ThAl2 in Fd-3m
functional: r²SCAN
theoretical density: 7.32 g cm⁻³
energy above the lowest-energy combination of other phases: 60 meV per atom
atomisation energy per atom: 4.82 eV atom⁻¹
total DOS at the Fermi energy: 0.87 per eV per atom
experimental value: ThAl2 (P6/mmm): density = 6.822 g/cm³ (X-ray density)

As2Pd2Sr3 in Imm2
functional: r²SCAN
theoretical density: 5.66 g cm⁻³
atomisation energy per atom: 3.79 eV atom⁻¹
total DOS at the Fermi energy: 0.428 per eV per atom

BaCd2Sb2 in P-3m1
functional: r2SCAN+rVV10
net magnetic moment μ: 0.00 Bohr magnetons per atom

NaTeF5 in Cm, gap: HSE06, wavelength: 589, thickness: 500
functional: r²SCAN
calculated Kane parameter Ep for the transition across the lowest direct bandgap: 2.61 eV

CuI in P-3m1
functional: HSE06+D3
calculated minimum direct energy gap: 2.96 eV
theoretical density: 6.25 g cm⁻³
energy above the lowest-energy combination of other phases: 7 meV per atom
experimental value: CuI (F-43m): band gap = 3.0 eV; CuI (phase not stated): density = 5.67 g/cm³ (cubic crystals)

Ag3Pd/Pt/Os(0001) surface (T = 0 °C)
functional: VASP (RPBE)
d-band center: -3.63 eV
min. ΔEex with the 2nd layer: 0.12 eV
Ead of CO: -1.04 eV
metal–CO stretching wavenumber at the top site: 420 cm^-1
CO* coverage: 0.25 ML

K2O4W in C2/m
functional: r²SCAN
theoretical density: 4.24 g cm⁻³
energy above the lowest-energy combination of other phases: -105 meV per atom
atomisation energy per atom: 5.38 eV atom⁻¹
experimental value: density = 4.208 g/cm³ (monoclinic)

Li3Mg2SbTe2 in P3m1
functional: r²SCAN
cell volume per atom: 26.5 Å³/atom

−1% strained Cu3Rh/Rh(111) surface
functional: RPBE
d-band center: -2.07 eV
min. ΔEex with the 2nd layer: 0.38 eV

F5MgRh in C2/c
functional: r²SCAN
formation energy from the elements: -2.58 eV atom⁻¹

Ba2Pt(111) in Fm-3m
functional: PBE
WF: 2.34 eV

PbPd in P63/mmc
functional: r2SCAN+rVV10
net magnetic moment μ: 0.00 Bohr magnetons per atom